[GGA-PBEsol] Ti2PdIn [P4/mmm]: stiffness matrix element C13 = 113.8 GPa, stiffness matrix element C33 = 197.1 GPa, stiffness matrix element C44 = 82.60 GPa, Poisson's ratio from the Hill-averaged bulk and shear moduli = 0.347, polycrystalline longitudinal sound velocity = 5.027 km/s, speed of sound (shear waves, polycrystal) = 2.432 km/s
[rev-vdW-DF2] rhombohedral PSeBr [R3m, No. 160]: stiffness matrix element C13 = 10.58 GPa, stiffness matrix element C33 = 36.56 GPa, stiffness matrix element C44 = 6.96 GPa, Poisson's ratio from the Hill-averaged bulk and shear moduli = 0.285
[GGA-PBEsol] tetragonal FePt4Ni4 [I4/mmm, No. 139]: stiffness matrix element C13 = 200.0 GPa, stiffness matrix element C33 = 340.7 GPa, stiffness matrix element C44 = 146.0 GPa, highest spin moment of any atom = 3.006 Bohr magnetons, Poisson's ratio from the Hill-averaged bulk and shear moduli = 0.315, polycrystalline longitudinal sound velocity = 4.984 km/s
[GGA-PBEsol] trigonal CsKAg2Te2 [P-3m1, No. 164]: stiffness matrix element C13 = 11.41 GPa, stiffness matrix element C33 = 26.69 GPa, stiffness matrix element C44 = 12.05 GPa, Poisson's ratio from the Hill-averaged bulk and shear moduli = 0.258, polycrystalline longitudinal sound velocity = 2.994 km/s, speed of sound (shear waves, polycrystal) = 1.710 km/s
[r2SCAN+D3(BJ)] trigonal PtSn2S5Se [P3m1, No. 156]: stiffness matrix element C13 = 15.92 GPa, stiffness matrix element C33 = 27.48 GPa, stiffness matrix element C44 = 10.84 GPa, Poisson's ratio from the Hill-averaged bulk and shear moduli = 0.242
[GGA-PBEsol] tetragonal YZrP2 [P4/mmm, No. 123]: stiffness matrix element C13 = 29.10 GPa, stiffness matrix element C33 = 304.7 GPa, stiffness matrix element C44 = 51.51 GPa, Drude plasma energy ħω_p averaged over directions = 5.190 eV, ab-plane unscreened plasma frequency = 5.070 eV, Drude ħω_p (c-axis component) = 5.422 eV
[GGA-PBEsol] LiNbO3-type magnesium titanate [R3c, No. 161]: stiffness matrix element C13 = 97.77 GPa, stiffness matrix element C33 = 265.2 GPa, stiffness matrix element C44 = 73.33 GPa, Poisson's ratio from the Hill-averaged bulk and shear moduli = 0.289, polycrystalline longitudinal sound velocity = 8.487 km/s, speed of sound (shear waves, polycrystal) = 4.626 km/s; vs measured: MgTiO3 (ilmenite structure, R-3): longitudinal speed of sound 8.38 km/s (polycrystal), transverse speed of sound 4.49 km/s (polycrystal)
[GGA-PBEsol] tetragonal Ag2CuVTe4 [P-42m, No. 111]: stiffness matrix element C13 = 15.60 GPa, stiffness matrix element C33 = 47.97 GPa, stiffness matrix element C44 = 11.05 GPa, Poisson's ratio from the Hill-averaged bulk and shear moduli = 0.299, polycrystalline longitudinal sound velocity = 2.579 km/s, speed of sound (shear waves, polycrystal) = 1.380 km/s
[DFT-LDA] trigonal lithium hexafluoroplumbate (Li2PbF6) [P-31m, No. 162]: stiffness matrix element C13 = 57.50 GPa, stiffness matrix element C33 = 113.8 GPa, stiffness matrix element C44 = 52.38 GPa, Poisson's ratio from the Hill-averaged bulk and shear moduli = 0.282, polycrystalline longitudinal sound velocity = 4.584 km/s, speed of sound (shear waves, polycrystal) = 2.526 km/s
[GGA-PBEsol] Mg2Mn2Ti [I4/mmm] (remark: doubtful): stiffness matrix element C13 = 46.52 GPa, stiffness matrix element C33 = 98.98 GPa, stiffness matrix element C44 = 64.17 GPa, highest spin moment of any atom = 2.154 Bohr magnetons, Poisson's ratio from the Hill-averaged bulk and shear moduli = 0.208, polycrystalline longitudinal sound velocity = 5.803 km/s
[HSE] Sc2Ti3Ir [R-3m]: stiffness matrix element C13 = 90.60 GPa, stiffness matrix element C33 = 205.9 GPa, stiffness matrix element C44 = 59.17 GPa, highest spin moment of any atom = 0.878 Bohr magnetons, Poisson's ratio from the Hill-averaged bulk and shear moduli = 0.330, polycrystalline longitudinal sound velocity = 5.318 km/s
[GGA-PBEsol] tetragonal MgPdGa [I4mm, No. 107]: stiffness matrix element C13 = 68.79 GPa, stiffness matrix element C33 = 107.4 GPa, stiffness matrix element C44 = 71.35 GPa, Drude plasma energy ħω_p averaged over directions = 6.135 eV, ab-plane unscreened plasma frequency = 6.529 eV, Drude ħω_p (c-axis component) = 5.257 eV
[GGA-PBEsol] tetragonal Sc2Y [I4/mmm, No. 139]: stiffness matrix element C13 = 41.99 GPa, stiffness matrix element C33 = 64.65 GPa, stiffness matrix element C44 = 35.96 GPa, Poisson's ratio from the Hill-averaged bulk and shear moduli = 0.288, polycrystalline longitudinal sound velocity = 4.621 km/s, speed of sound (shear waves, polycrystal) = 2.523 km/s
[GGA-PBEsol] tetragonal Mn5Al [P4/mmm, No. 123]: stiffness matrix element C13 = 189.9 GPa, stiffness matrix element C33 = 285.9 GPa, stiffness matrix element C44 = 158.3 GPa, highest spin moment of any atom = 1.664 Bohr magnetons, Poisson's ratio from the Hill-averaged bulk and shear moduli = 0.303, polycrystalline longitudinal sound velocity = 6.807 km/s
[GGA-PBEsol] trigonal RaMgAsH [P3m1, No. 156]: stiffness matrix element C13 = 23.51 GPa, stiffness matrix element C33 = 42.27 GPa, stiffness matrix element C44 = 32.67 GPa, Poisson's ratio from the Hill-averaged bulk and shear moduli = 0.231, polycrystalline longitudinal sound velocity = 3.579 km/s, speed of sound (shear waves, polycrystal) = 2.117 km/s
[GGA-PBEsol] tetragonal HfZrMoPd [P4mm, No. 99]: stiffness matrix element C13 = 113.0 GPa, stiffness matrix element C33 = 246.1 GPa, stiffness matrix element C44 = 50.28 GPa, Drude plasma energy ħω_p averaged over directions = 4.370 eV, ab-plane unscreened plasma frequency = 4.531 eV, Drude ħω_p (c-axis component) = 4.028 eV
[HSE] rhombohedral SrZnC2O6 [R-3, No. 148]: stiffness matrix element C13 = 61.40 GPa, stiffness matrix element C33 = 100.5 GPa, stiffness matrix element C44 = 30.70 GPa, Poisson's ratio from the Hill-averaged bulk and shear moduli = 0.341, polycrystalline longitudinal sound velocity = 5.888 km/s, speed of sound (shear waves, polycrystal) = 2.896 km/s
[GGA-PBEsol] tetragonal HfZrZnAg [P4mm, No. 99]: stiffness matrix element C13 = 114.3 GPa, stiffness matrix element C33 = 123.3 GPa, stiffness matrix element C44 = 70.90 GPa, Drude plasma energy ħω_p averaged over directions = 3.806 eV, ab-plane unscreened plasma frequency = 4.125 eV, Drude ħω_p (c-axis component) = 3.071 eV
[GGA-PBEsol] TiZn2Si [P4/mmm]: stiffness matrix element C13 = 77.92 GPa, stiffness matrix element C33 = 216.0 GPa, stiffness matrix element C44 = 87.40 GPa, Poisson's ratio from the Hill-averaged bulk and shear moduli = 0.241, polycrystalline longitudinal sound velocity = 6.205 km/s, speed of sound (shear waves, polycrystal) = 3.624 km/s
[GGA-PBEsol] hexagonal AgCuCo2O4 [P-6m2, No. 187]: stiffness matrix element C13 = 133.6 GPa, stiffness matrix element C33 = 429.1 GPa, stiffness matrix element C44 = 28.73 GPa, Poisson's ratio from the Hill-averaged bulk and shear moduli = 0.354, polycrystalline longitudinal sound velocity = 6.209 km/s, speed of sound (shear waves, polycrystal) = 2.950 km/s
[DFT-LDA] tetragonal BaCu2SiS4 [I-42m, No. 121]: stiffness matrix element C13 = 58.63 GPa, stiffness matrix element C33 = 73.01 GPa, stiffness matrix element C44 = 15.78 GPa, Poisson's ratio from the Hill-averaged bulk and shear moduli = 0.373, polycrystalline longitudinal sound velocity = 4.785 km/s, speed of sound (shear waves, polycrystal) = 2.155 km/s
[GGA-PBEsol] tetragonal MgZnCdBeSe4 [I-4, No. 82]: stiffness matrix element C13 = 49.29 GPa, stiffness matrix element C33 = 75.53 GPa, stiffness matrix element C44 = 33.00 GPa, Poisson's ratio from the Hill-averaged bulk and shear moduli = 0.321, polycrystalline longitudinal sound velocity = 4.389 km/s, speed of sound (shear waves, polycrystal) = 2.253 km/s
[HSE] tetragonal Sr2H2BrI [P4mm, No. 99]: stiffness matrix element C13 = 15.38 GPa, stiffness matrix element C33 = 12.70 GPa, stiffness matrix element C44 = 15.48 GPa, Poisson's ratio from the Hill-averaged bulk and shear moduli = 0.212, polycrystalline longitudinal sound velocity = 2.920 km/s, speed of sound (shear waves, polycrystal) = 1.764 km/s
[GGA-PBEsol] tetragonal ordered InP0.8As0.2 [I-4m2, No. 119]: stiffness matrix element C13 = 50.77 GPa, stiffness matrix element C33 = 90.80 GPa, stiffness matrix element C44 = 41.18 GPa, Poisson's ratio from the Hill-averaged bulk and shear moduli = 0.292, Vickers hardness (empirical model) = 4.689 GPa, polycrystalline longitudinal sound velocity = 4.621 km/s